HSE06 on r2SCAN geometries run on amorphous In-Ga-Zn oxide (In:Ga:Zn = 2:1:2), O atom (bonded to 2 In, 1 Ga and 1 Zn; 3.35 Å from the defect) at interstitial H (charge -1; as a hydroxyl; nearest metals Ga at 2.3 Å, Ga at 2.5 Å, Ga at 2.6 Å, Zn at 2.6 Å and In at 2.6 Å) (remark: such values missed their lab check; a learned potential made the glass; metals trap two of the electrons, and in HSE06 such forms are almost never as stable as charge +1; includes a lasting rearrangement of the glass) finished: ¹⁷O QCC (C_Q) = -2.09 MHz
r²SCAN run on amorphous ternary oxide containing indium and gallium in a mole ratio of 2 to 1, O atom (bonded to 3 In and 1 Ga at 1.89 to 2.40 Å), defect-free, quenched sample 8 (remark: such values missed their lab check; a learned potential made the glass) finished: ¹⁷O QCC (C_Q) = 1.53 MHz, electric-field-gradient (EFG) asymmetry η = 0.86
LAK on r2SCAN geometries run on In-Ga-Zn oxide (amorphous, 1:2:1 metal atomic ratio), O atom (bonded to 3 In and 1 Zn; to 3 In without the defect; 3.24 Å from the defect) at an O vacancy (charge 0; the missing O was bonded to 1 In and 2 Ga; nearest metals Ga at 1.6 Å, Ga at 1.6 Å, In at 2.9 Å, Ga at 3.1 Å and Zn at 3.1 Å) (remark: such values missed their lab check; a learned potential made the glass; the sign means little, as η is near 1) finished: ¹⁷O QCC (C_Q) = -2.91 MHz
HSE06 on r2SCAN geometries run on amorphous ternary oxide containing indium and gallium in a mole ratio of 1 to 1, O atom (bonded to 1 In and 2 Ga; 1.96 Å from the defect) at interstitial H (charge +1; as a hydroxyl; nearest metals In at 2.5 Å, In at 2.6 Å, In at 2.7 Å, Ga at 2.8 Å and Ga at 2.8 Å) (remark: such values missed their lab check; a learned potential made the glass; includes a lasting rearrangement of the glass) finished: ¹⁷O QCC (C_Q) = 4.54 MHz
LAK on r2SCAN geometries run on amorphous ternary oxide containing indium and zinc in a mole ratio of 1 to 2, O atom (bonded to 1 In and 3 Zn; 3.70 Å from the defect) at interstitial H (charge +1; as a hydroxyl; nearest metals Zn at 2.2 Å, In at 2.5 Å, In at 2.7 Å, Zn at 2.8 Å and Zn at 2.9 Å) (remark: such values missed their lab check; a learned potential made the glass) finished: ¹⁷O QCC (C_Q) = 3.45 MHz
r²SCAN run on amorphous ternary oxide containing indium and zinc in a mole ratio of 5 to 1, O atom (bonded to 2 In and 2 Zn at 2.05 to 2.18 Å), defect-free, quenched sample 6 (remark: such values missed their lab check; a learned potential made the glass) finished: ¹⁷O QCC (C_Q) = -1.73 MHz, electric-field-gradient (EFG) asymmetry η = 0.12
r²SCAN run on In-Ga-Zn oxide (amorphous, 3:2:1 metal atomic ratio), O atom (bonded to 3 In and 1 Ga at 1.86 to 2.40 Å), defect-free, quenched sample 5 (remark: such values missed their lab check; a learned potential made the glass) finished: ¹⁷O QCC (C_Q) = 2.58 MHz, electric-field-gradient (EFG) asymmetry η = 0.44
r²SCAN run on Ga2O3 (amorphous), O atom (bonded to 3 Ga; 3.18 Å from the defect) at interstitial H (charge -1; as a hydroxyl; nearest metals Ga at 2.5 Å, Ga at 2.5 Å, Ga at 2.7 Å, Ga at 3.2 Å and Ga at 3.2 Å) (remark: such values missed their lab check; a learned potential made the glass; metals trap two of the electrons) finished: ¹⁷O QCC (C_Q) = 4.92 MHz, electric-field-gradient (EFG) asymmetry η = 0.77
HSE06 on r2SCAN geometries run on In-Ga-Zn oxide (amorphous, 4:1:1 metal atomic ratio), O atom (bonded to 3 In and 2 Zn at 2.05 to 2.61 Å), defect-free, quenched sample 5 (remark: such values missed their lab check; a learned potential made the glass) finished: ¹⁷O QCC (C_Q) = -1.91 MHz
LAK on r2SCAN geometries run on In-Ga-Zn oxide (amorphous, 3:1:1 metal atomic ratio), O atom (neighbours Ga at 2.04 Å (which has 5 O), In at 2.14 Å (5 O), Zn at 2.18 Å (4 O), In at 2.29 Å (6 O); 2.96 Å from the defect) at an O vacancy (charge +2; the missing O was bonded to 4 In; nearest metals In at 2.2 Å, In at 2.6 Å, In at 2.7 Å, In at 3.1 Å and In at 3.6 Å) (remark: such values missed their lab check; a learned potential made the glass) finished: ¹⁷O QCC (C_Q) = -2.68 MHz, electric-field-gradient (EFG) asymmetry η = 0.73
HSE06 on r2SCAN geometries run on amorphous In-Zn oxide (In:Zn = 1:3), O atom (bonded to 4 Zn; 3.26 Å from the defect) (the lower in coupling of 2 such) at an O vacancy with one H 3.5 Å away (charge -1; as H on metal; the missing O was bonded to 1 In and 3 Zn; the metals nearest to the vacant site are Zn at 1.5 Å, Zn at 2.0 Å, Zn at 2.1 Å, In at 2.1 Å and In at 3.5 Å) (remark: such values missed their lab check; a learned potential made the glass; it may ionize in a larger cell; metals trap two of the electrons, and in HSE06 such forms are almost never as stable as charge +1) finished: ¹⁷O QCC (C_Q) = -1.83 MHz
r²SCAN run on amorphous ternary oxide containing gallium and zinc in a mole ratio of 1 to 5, O atom (bonded to 2 Ga and 2 Zn at 1.89 to 2.12 Å), defect-free, quenched sample 3 (remark: such values missed their lab check; a learned potential made the glass; the sign means little, as η is near 1) finished: ¹⁷O QCC (C_Q) = 2.18 MHz, electric-field-gradient (EFG) asymmetry η = 0.98